- an O vacancy with added 2 H near the interface of amorphous La2O3 on amorphous SiO2, 1.8 Å into the amorphous La2O3 from interface 1: HISS (remark: one site in one model; not checked against measurements) binding energy (positive if bound) relative to 2 free H atoms (charge 0 before and after) 7.07 eV, binding energy (positive if bound) relative to 2 free H atoms (Fermi level at the CBM of amorphous La2O3) 7.07 eV